{"compound": "the reactant complex of the gas-phase ligand exchange WH2Cp2 + AlCl3 → WHCp2Cl + AlHCl2", "system": "singlet", "method": "ωB97X-D3(BJ)", "Al-H internuclear distance for the bond formed in going from reactants to products [Å]": 1.98, "Al-H Mayer bond order (bond formed by the reaction)": 0.20}
{"compound": "gaseous AlH(nBu)⁻", "system": "singlet, anion of: butylhydridoaluminium", "method": "ωB97X-D3(BJ)", "Al–H distance (center to ligand) [Å]": 1.701, "Al–C distance (center to ligand) [Å]": 2.053, "θ_C-Al-H [deg]": 95}
{"compound": "gaseous AlH2(SiH3)⁻", "system": "doublet, anion of: dihydrido(silyl)aluminium", "method": "ωB97X-D3(BJ)", "Al–H distance (center to ligand) [Å]": 1.629, "d(Al–Si) [Å]": 2.470, "H–Al–H angle [deg]": 113, "θ_H-Al-Si [deg]": 111}
{"compound": "gaseous AlHI2⁺", "system": "doublet, cation of: hydridodiiodoaluminium", "method": "ωB97X-D3(BJ)", "d(Al–H) [Å]": 1.546, "Al–I distance (center to ligand) [Å]": 2.471, "θ_H-Al-I [deg]": 139, "I–Al–I angle [deg]": 82}
{"compound": "gaseous AlH(CF3)", "system": "name: hydrido(trifluoromethyl)aluminium", "method": "ωB97X-D3(BJ)", "d(Al–H) [Å]": 1.592, "d(Al–C) [Å]": 2.045, "θ_C-Al-H [deg]": 113}
{"compound": "reactant complex (RC) of the protolysis AlH(CH₃)₂(g) + HCOOH(g) → Al(HCOO)(CH₃)₂(g) + H₂(g)", "system": "2S+1 = 1", "method": "ωB97X-D3(BJ)", "Al–H distance (bond broken in the reaction) [Å]": 1.67, "Al-H MBO (bond broken on reaction)": 0.71, "H–O distance (bond broken in the reaction) [Å]": 1.04, "H-O MBO (bond broken on reaction)": 0.75, "Al-O internuclear distance for the bond formed in going from reactants to products [Å]": 1.96, "Al-O Mayer bond order (bond formed by the reaction)": 0.50}
{"compound": "transition state of the gas-phase ligand exchange MoH2Cp2 + Al(C2H5)3 → MoH(C2H5)Cp2 + AlH(C2H5)2", "system": "singlet PES", "method": "ωB97X-D3(BJ)", "r_Al–H (forming bond) [Å]": 1.62, "Mayer bond index for the forming Al-H bond": 0.70}
{"compound": "ligand redistribution AlH(CH₃)₂(g) + Zn(C₂H₅)₂(g) → Al(C₂H₅)(CH₃)₂(g) + ZnH(C₂H₅)(g)", "method": "ωB97X-D3(BJ)", "length of the reacting Al–H bond in the first reactant [Å]": 1.59, "Mayer bond order of the reacting Al-H bond in the first reactant": 0.94, "Al partial charge in the first reactant (Hirshfeld scheme) [e]": 0.55, "Zn–C interatomic distance for the bond undergoing reaction in the second reactant [Å]": 1.96, "Mayer bond order of the reacting Zn-C bond in the second reactant": 0.97, "Hirshfeld charge on Zn in the second reactant [e]": 0.48}
{"compound": "gaseous AlH2I", "method": "PBE0-D3(BJ)", "central-atom-to-ligand Al-H distance [Å]": 1.575, "central-atom-to-ligand Al-I distance [Å]": 2.473, "IAO charge on the central Al [e]": 0.65, "Bader charge of the central Al atom [e]": 2.20}
{"compound": "gaseous AlH2(NEtMe2)⁻", "system": "singlet, anion of: (ethyldimethylamine)dihydridoaluminium", "method": "ωB97X-D3(BJ)", "Al–H distance (center to ligand) [Å]": 1.711, "d(Al–N) [Å]": 2.424, "H–Al–H angle [deg]": 96, "H-Al-N bond angle (min.) [deg]": 84, "max. bond angle H-Al-N [deg]": 88}
{"compound": "gas-phase ligand exchange MoH2Cp2 + Al(CH3)2Cl → MoHCp2Cl + AlH(CH3)2", "method": "ωB97X-D3(BJ)", "new Al–H bond length in the second product [Å]": 1.59, "Mayer bond order of the second product's new aluminum–hydrogen bond": 0.94, "Hirshfeld charge on Al in the second product [e]": 0.55}
{"compound": "gaseous AlH2(NEt2)", "system": "name: (diethylamido)dihydridoaluminium", "method": "ωB97X-D3(BJ)", "Al–H distance (center to ligand) [Å]": 1.585, "d(Al–N) [Å]": 1.770, "H–Al–H angle [deg]": 124, "θ_H-Al-N [deg]": 118}